First-principles data

Crystal & Symmetry & Method & Result & lab value \\
\hline
Zn$_{5}$(ClO$_{4}$)(NO$_{3}$)$_{9}$ & P1, #1 & r2SCAN+rVV10 & density ρ 2.90 g cm⁻³; signed distance to the hull of all other phases (positive above) 49 meV per atom; cohesive energy (E$_{coh}$) 3.64 eV/atom & - \\
Pd$_{3}$Zn & I4/mmm, #139 & r²SCAN & density ρ 10.99 g cm⁻³; signed distance to the hull of all other phases (positive above) 24 meV per atom; cohesive energy (E$_{coh}$) 3.78 eV/atom; density of states at the Fermi level 0.56 per eV per atom & - \\
Pd$_{2}$BrCl$_{3}$ & P1, #1 & r2SCAN+rVV10 & magnetic moment per atom 0.0 μB/atom & - \\
BiO2 & P2/c & HSE06 & computed energy band gap 1.2 eV & BiO2 (monoclinic, C2/c): optical gap 2.0 eV (powder, UV-Vis diffuse reflectance) \\